According to a mean-field microkinetic model on r²SCAN+rVV10//rev-vdW-DF2 (worse than guessing on published processes), the Mo(CO)₆/CH₃CH₂OH thermal ALD process for Mo on Mo(110) (doses: 10 Pa for 2 s then 100 Pa for 10 s, with 5 s purges) (remark: this model missed its lab check; the model has no sink for the precursor's carbon, so any that stays limits growth; saturation is unsure, as dense layers rebuild the surface; no growth of Mo, with solid C favoured; that may be false, as this functional puts deposition too far uphill) has a net growth per cycle of molybdenum at a deposition temperature of 200 °C of 0.074 atoms/nm², a net growth per cycle of molybdenum at a deposition temperature of 300 °C of 0.00 atoms/nm² and a net growth per cycle of molybdenum at a deposition temperature of 400 °C of 0.00 atoms/nm².